Computed values

Within BEEF-vdW, Ag3Pt2Cu3 (C2/m) is found to have a volume of 15.7 Å³ per atom.

SrNi4P2 (P42/mnm) was studied in PET-OMat-S (machine-learned potential), where its volume equals 13.7 Å³ per atom.

La2PoTe (P4/mmm) was studied in PET-MAD-S 1.6 (machine-learned potential), where its volume equals 34.7 Å³ per atom.

Within DFT (r2SCAN), ZrPd4Zn5 (P4/mmm) is found to have a volume of 14.8 Å³ per atom.

Within DFT (r2SCAN), Fe2PtNi4 (Cm) is found to have a volume of 11.8 Å³ per atom.

Cd2Hg2ZnSe2S3 (Cm) was studied in DFT-PBEsol, where its volume equals 25.1 Å³ per atom.

Within EAM (force field), Fe8Co2Pd4CuNi (I4/mmm) is found to have a volume of 12.5 Å³ per atom.

Hf3Cu4Si2 (P-62m) was studied in DFT-PBEsol, where its volume equals 14.7 Å³ per atom.